We ran LAK on r2SCAN geometries on an O atom (bonded to 2 Ga and 1 Zn; 3.56 Å from the defect) at interstitial H (charge -1; as a hydroxyl; nearest metals Ga at 2.4 Å, Zn at 2.7 Å, In at 2.7 Å, In at 2.9 Å and Ga at 2.9 Å) in amorphous InGaZnO4 of low density (4.75 g/cm³) (remark: such values missed their lab check; a learned potential made the glass; it may ionize in a larger cell; metals trap two of the electrons, and in HSE06 such forms are almost never as stable as charge +1) and found that its NQCC C_Q for ¹⁷O is 5.43 MHz.